formula & space group & case & theory & remark & result & experiment \\
\hline
tantalum vanadium germanide Ta$_{5}$V$_{5}$Ge$_{6}$ & Amm2 & Ga substituting for Ge (Ga$_\text{Ge}$) (site 2 of 4), 1 in 12 & DFT (PBEsol) & - & substitution energy 0.36 eV & - \\
barium lanthanum oxide Ba$_{5}$LaO$_{6}$ & C2/m & neutral He interstitial defect (He$_\text{i}$), 36-atom cell, from the pure elements & DFT (PBEsol) & - & formation energy 0.99 eV & - \\
Al & - & (0001) surface slab, about 14 Å thick & DFT (PBEsol) & - & lattice constant a 2.830 Å; mean distance to the nearest neighbour 2.830 Å; height between the outermost atoms 11.74 Å & - \\
BaAgAl$_{3}$ intermetallic & I4mm & neutral antisite Ag on the Al sublattice (Ag$_\text{Al}$) (5-fold site), 25-atom cell, from the pure elements & r2SCAN meta-GGA & - & formation energy 0.00 eV & - \\
TaW3 & P4/mmm & - & N12 & - & density of states within about 0.4 eV of the Fermi level 0.414 states/eV per atom & - \\
calcium lanthanum yttrium telluride Ca$_{3}$LaY$_{3}$Te$_{8}$ & R$\bar{3}$m & neutral antisite Te on the Ca sublattice (Te$_\text{Ca}$), 30-atom cell, from the pure elements & r2SCAN+D3(BJ)-ATM & doubtful: the cell, or its vacuum, may be too small for this result & formation energy 3.19 eV & - \\
Heusler FeCo$_{2}$Ga & - & Sn substituting for Co (Sn$_\text{Co}$), 1 in 16 & BEEF-vdW & doubtful: it includes the strain energy of another functional's geometry & substitution energy 2.41 eV & - \\
ordered In$_{0.5}$Ga$_{0.5}$As & R3 & neutral missing In atom (v$_\text{In}$) (site 2 of 2), 32-atom cell & HSE06 hybrid DFT & - & calculated widest gap near the Fermi level 0.223 eV; calculated gap between filled and empty levels 0.000 eV & In0.5Ga0.5As (alloy): band gap 0.8 eV (polycrystal, 100 K, direct, n = 5e16 to 2.5e18 cm-3, photoconductivity) \\
Ga$_{2}$BiSbO$_{8}$ & Cmmm & - & SevenNet-0 (machine-learned potential) & - & formation energy -1.41 eV/atom & - \\
CrIr$_{3}$ intermetallic & Pmmn & neutral missing Ir atom (v$_\text{Ir}$) (site 1 of 2), 32-atom cell, Cr-rich & DFT (PBEsol) & - & formation energy 2.15 eV & - \\
strontium tungsten oxide SrWO$_{4}$ & - & (010) surface slab, about 12 Å thick (on the ordered crystal's own axes), with S for the outermost O & DFT (PBEsol) & - & mean distance to the nearest neighbour 1.972 Å; height between the outermost atoms 11.92 Å; distance from a replaced site to the nearest atom of the rest of the film 2.176 Å & - \\
In$_{3}$GaSb$_{2}$As$_{2}$ & Amm2 & - & HISS+SOC & - & hole mass (harmonic mean over directions) 0.116 m_e; energy of mixing from In3GaAs4 and In3GaSb4 in the Amm2 structure 4.071 meV/atom & - \\
lithium cadmium indium selenide LiCdInSe$_{3}$ & Cm & (010) face, 4.2 Å film & HSE06 hybrid DFT & - & surface energy 0.28 J/m2 & - \\
LaAg$_{8}$Zn$_{4}$ intermetallic & C2/m & neutral C interstitial defect (C$_\text{i}$), 26-atom cell & r2SCAN+D3(BJ)+SOC & - & density of states within about 0.4 eV of the Fermi level 0.342 states/eV per atom & - \\
Ga$_{5}$AlAs$_{3}$Sb$_{3}$ & Cm & neutral missing Ga atom (v$_\text{Ga}$) (site 4 of 5), 36-atom cell & vdW-DF-cx & - & calculated widest gap near the Fermi level 0.285 eV; calculated gap between filled and empty levels 0.000 eV & - \\
Hf$_{4}$ZrS$_{8}$Te$_{2}$ & C2/m & - & rVV10 & - & formation energy -1.49 eV/atom & - \\
Sc$_{5}$Co intermetallic & C2/m & (100) face, 5.1 Å film & DFT (PBEsol) & - & work function 3.47 eV & - \\
Ta5Ru6Pt & C2/m & neutral Ru vacancy (next to 1 Pt, 5 Ru and 7 Ta), 24-atom cell & DFT (PBEsol) & doubtful: it relaxed to a cell whose proportions differ from the given one's by over 8% & density of states within about 0.4 eV of the Fermi level 0.637 states/eV per atom & - \\
Pt3Cu2Al3 & P4mm & - & DFT-LDA & - & density of states within about 0.4 eV of the Fermi level 0.369 states/eV per atom & - \\
titanium niobium gallium carbide Ti$_{2}$Nb$_{2}$GaC$_{3}$ & P6$_{3}$/mmc & Zr substituting for Ti (Zr$_\text{Ti}$), 25% Zr & LDA+SOC & - & density of states within about 0.4 eV of the Fermi level 0.458 states/eV per atom & - \\
Ga$_{6}$AlP$_{3}$As$_{4}$ & Cm & - & HISS & - & calculated widest gap near the Fermi level 2.141 eV; calculated gap between filled and empty levels 2.141 eV & - \\
Sc$_{3}$RuGa$_{2}$Zn$_{3}$ intermetallic & P$\bar{6}$2m & - & SG4 & - & formation energy -0.42 eV/atom & - \\
ordered CdS$_{0.5}$Te$_{0.5}$ & I$\bar{4}$2d & - & Stillinger-Weber (force field) & - & bulk modulus 49 GPa & - \\
Mg$_{2}$GeO$_{4}$ & Fddd & - & HSE06 hybrid DFT & - & calculated band gap 5.02 eV & Mg2GeO4 (spinel, Fd-3m): optical gap 5.1 eV (film, spectroscopic ellipsometry) \\